Computed values

formula	case	method	remark	isotropic ³¹P hyperfine coupling constant [MHz]	³¹P anisotropic hyperfine coupling constant b (A∥ = a + 2b) [MHz]
GaP	O-on-P substitution, charge 0, spin 1/2, about C3v symmetry, nucleus: P with 4 Ga at 2.36 to 2.38 Å, 8.03 Å from the atom with the most spin, mean of 6 alike	HSE06	the isotropic part lacks core polarization	7.24	0.71